{"compound": "Pt₂TaSe₃", "space_group": "#11", "method": "r2SCAN+rVV10", "permittivity at 633 nm (ε1)": 9.4, "permittivity at 633 nm (ε2)": 10}
{"compound": "YRh2B", "space_group": "Cmcm", "method": "r2SCAN meta-GGA", "permittivity at 633 nm (ε1)": 1.2, "permittivity at 633 nm (ε2)": 22}
{"compound": "CoTaSi", "space_group": "#11", "method": "r2SCAN meta-GGA", "permittivity at 633 nm (ε1)": 6.2, "permittivity at 633 nm (ε2)": 27}
{"compound": "Rh₂Y₆AsTe₃", "space_group": "#12", "method": "r2SCAN+rVV10", "permittivity at 633 nm (ε1)": 11, "permittivity at 633 nm (ε2)": 9.3}